Calculated properties

* ZnHgSeTe (P3m1): DFT (r2SCAN) formation energy -0.42 eV per atom
* Li<sub>2</sub>MgZnN<sub>2</sub> (R3m, no. 160): rev-vdW-DF2 (remark: doubtful: it includes the strain energy of another functional's geometry) formation energy -0.57 eV per atom